Calculated properties

Au on Si's site in diamond cubic Si (Fd-3m) (charge 0, spin 1/2, about C1 symmetry, nucleus: Si with 4 Si at 2.35 to 2.36 Å, 5.96 Å from the atom with the most spin) was studied in DFT-HSE06 (remark: not the lowest state that a search found; the ground state is unsure; the isotropic part lacks core polarization), where its smallest-magnitude principal value of the ²⁹Si hyperfine tensor equals -12.6 MHz, its intermediate-magnitude principal value of the ²⁹Si hyperfine tensor equals -13.2 MHz and its ²⁹Si principal hyperfine coupling constant of largest magnitude equals -23.6 MHz.